DFT results

Task: estimate the DFT (r2SCAN) result for a neutral Zn-on-Al antisite in ZnGaAlO4 (Imma) (28-atom cell).
Answer: mean outward shift of the defect site's first shell of neighbours 0.111 Å and largest shift of a host atom 0.128 Å

Q: What does DFT (PBEsol) give for a neutral Ti-on-Pb antisite (site 2 of 2) in lead tin titanium oxide (Pb2SnTiO6) (R3m, no. 160) (30-site supercell)?
A: The mean outward shift of the defect site's first shell of neighbours is -0.025 Å and the largest shift of a host atom is 0.148 Å.

Task: estimate the DFT (PBEsol) result for a neutral In-on-Ga antisite in indium gallium aluminum phosphide (InGa2AlP4) (P-4m2, no. 115) (32-site supercell).
Answer: mean outward shift of the defect site's first shell of neighbours 0.133 Å and largest shift of a host atom 0.135 Å

Q: What does DFT (r2SCAN) give for a neutral O vacancy (site 3 of 4) in MgZn2O3 (R3) (24-atom cell)?
A: The mean outward shift of the defect site's first shell of neighbours is -0.204 Å and the largest shift of a host atom is 0.254 Å.

Q: What does DFT (PBEsol) give for a neutral Ga vacancy (next to 3 As and 1 P) in Al3AsGa2P4 (Cm, no. 8) (30-site supercell)?
A: The mean outward shift of the defect site's first shell of neighbours is -0.304 Å and the largest shift of a host atom is 0.351 Å.

Task: estimate the DFT (PBE) result for a neutral Ge vacancy (site 2 of 2) in Ge5SiN8 (I-4) (28-atom cell).
Answer: mean outward shift of the defect site's first shell of neighbours 0.034 Å and largest shift of a host atom 0.141 Å

Q: What does DFT (PBE) give for a neutral As-on-In antisite in luzonite-type As4Ga3In (32-site supercell)?
A: The mean outward shift of the defect site's first shell of neighbours is -0.006 Å and the largest shift of a host atom is 0.013 Å.

Task: estimate the DFT (PBEsol) result for a neutral In-on-P antisite in InPS4 (I-4, no. 82) (30-site supercell).
Answer: mean outward shift of the defect site's first shell of neighbours 0.393 Å and largest shift of a host atom 0.449 Å

Task: estimate the rev-vdW-DF2 result for a neutral Mo-on-Te antisite (site 2 of 4) in MoSTe (P3m1, no. 156) (36-site supercell).
Answer: mean outward shift of the defect site's first shell of neighbours -0.147 Å and largest shift of a host atom 0.156 Å

Task: estimate the PBE+D3(BJ) result for a neutral Nb vacancy (next to 3 S and 3 Se) in Nb2S3Se (P3m1, no. 156) (24-site supercell).
Answer: mean outward shift of the defect site's first shell of neighbours 0.041 Å and largest shift of a host atom 0.178 Å

Q: What does DFT (PBE) give for a neutral P-on-In antisite (site 2 of 3) in indium gallium aluminum phosphide (In3Ga4AlP8) (Pm, no. 6) (32-site supercell)?
A: The mean outward shift of the defect site's first shell of neighbours is 0.014 Å and the largest shift of a host atom is 0.882 Å.

Q: What does DFT (r2SCAN) give for a neutral Y-on-Ag antisite in AgY intermetallic (Pm-3m, no. 221) (32-site supercell)?
A: The mean outward shift of the defect site's first shell of neighbours is 0.146 Å and the largest shift of a host atom is 0.176 Å.

Q: What does DFT (PBE) give for a neutral Mo vacancy in MoRe intermetallic (R-3m, no. 166) (32-site supercell)?
A: The mean outward shift of the defect site's first shell of neighbours is -0.032 Å and the largest shift of a host atom is 0.058 Å.

Task: estimate the DFT (PBEsol) result for a neutral Pt vacancy in Ru3Pt (Pm-3m) (32-atom cell).
Answer: mean outward shift of the defect site's first shell of neighbours -0.039 Å and largest shift of a host atom 0.039 Å

Q: What does DFT (PBE) give for a neutral Al vacancy in Ti2GaAl (Cmmm) (32-atom cell)?
A: The mean outward shift of the defect site's first shell of neighbours is -0.009 Å and the largest shift of a host atom is 0.052 Å.

Q: What does DFT (r2SCAN) give for a neutral Na vacancy in sodium lithium hydride (NaLi3H4) (Pm-3m, no. 221) (32-site supercell)?
A: The mean outward shift of the defect site's first shell of neighbours is -0.015 Å and the largest shift of a host atom is 0.111 Å.